{"formula": "WFe₃Si₂", "sg": "P4/mmm", "xc": "SevenNet-0 (machine-learned potential)", "remark": "doubtful: it relaxed to a cell whose proportions differ from the given one's by over 8%", "softest optical mode frequency at q = 0 (negative if unstable) [cm^-1]": 98.85}
{"formula": "LaNiCuSi", "sg": "P6̄m2", "xc": "PBEsol", "DOS near EF (about ±0.2 eV) [states/eV per atom]": 0.723, "VRH shear modulus G [GPa]": 38.81, "polycrystalline Young's modulus (Hill) [GPa]": 103.4, "c11 [GPa]": 191.1, "c12 [GPa]": 86.34, "c13 [GPa]": 62.73}
{"formula": "CaRhNiGa₂", "sg": "I4̄m2", "xc": "HSEsol", "remark": "without LO-TO splitting", "highest phonon wavenumber at q = 0 (without LO–TO splitting) [cm^-1]": 278}
{"formula": "Ca₂VO₄", "sg": "I4/mmm", "xc": "r2SCAN", "density ρ [g/cm3]": 3.913, "average nearest-neighbor distance [Å]": 2.004, "lattice parameter a [Å]": 3.712, "length of lattice vector c [Å]": 12.02, "average nearest-neighbor distance at the 9-coordinate Ca site [Å]": 2.562}
{"formula": "W₃Rh", "sg": "Pm3̄m", "xc": "HISS", "DOS near EF (about ±0.2 eV) [states/eV per atom]": 0.754, "average electron speed at the Fermi level [10⁵ m/s]": 6.567}
{"formula": "Y₂Ag₂Se₃S", "sg": "Cm", "xc": "PBEsol", "softest optical mode frequency at q = 0 (negative if unstable) [cm^-1]": 52.94, "mean high-frequency relative permittivity": 8.385, "directionally averaged long-wavelength refractive index": 2.896}
{"formula": "tetragonal SrHfO₃", "sg": "I4/mcm", "case": "+3% biaxial strain in the (100) plane", "xc": "HSE06+BSE", "RI at 589 nm (incl. excitons)": 2.135}
{"formula": "BeCuAs", "sg": "R3̄m", "xc": "PBEsol", "ΔHf [eV atom⁻¹]": 0.01}